Calculated properties

Task: estimate the r2SCAN meta-GGA result for InAlB2N4 in I-42m, #121.
Answer: enthalpy of formation -0.54 eV atom⁻¹

Q: What does DFT (PBEsol) give for BeZn2O3 in Imm2, #44?
A: The lowest optical-branch frequency at the BZ center (negative for an imaginary mode) is 116.2 cm⁻¹.

Q: What does r2SCAN meta-GGA give for C49 HfGe2 (-1.5% biaxial strain parallel to (001)) (remark: without LO-TO splitting)?
A: The ω_max(Γ) is 241 cm⁻¹.

Q: What does r2SCAN meta-GGA give for YHfB4 in Immm, #71?
A: The theoretical density is 7.862 g/cc, the mean nearest-neighbour distance is 2.104 Å, the lattice parameter a is 3.209 Å, the b is 5.577 Å, the lattice parameter c is 7.331 Å and the avg. NN distance at the Hf site (12 neighbors) is 2.605 Å.

Q: What does r2SCAN meta-GGA give for Na2LaYTe4 in P2/m, #10?
A: The average ε_∞ is 6.382 and the n_∞ (orientational average) is 2.526.

Q: What does DFT-LDA give for CrB-type VB?
A: The density of states within about 0.2 eV of the Fermi energy is 0.292 states/eV per atom and the mean Fermi velocity ⟨v_F⟩ is 4.159 10⁵ m/s.

Q: What does r²SCAN+SOC give for La2CoRh2Ni in C2/m (+1.6% uniaxial strain along [010])?
A: The theoretical bandgap energy is 0.00 eV.

Task: estimate the HSE06 hybrid DFT result for Be2Hg2Se3Te in R3m, #160.
Answer: theoretical bandgap energy 0.20 eV